Calculated properties

Q: What does HSE06 (partly with r2SCAN force constants) + T-matrix give for a Fe-on-Si substitution (Fe_Si) in 4H-silicon carbide in P63mc (4H polytype, hexagonal silicon site, q = -1, 5 unpaired spins) (remark: not checked against measurements; the defect's scattering is probably a little low; a charged defect's resonance can depend on the cell's size; leaves out scattering by the defect's spin or reorientation)?
A: The first (lowest) phonon-scattering resonance frequency, from phase shifts, whether sharp or broad is 6.6 THz.